First-principles data

Cu2WTe4 [I-42m] was studied in HSE06, where its calculated minimum direct band gap equals 1.29 eV.